PBE run on MgFeGe in No. 129 finished: energy of formation = -0.2 eV/atom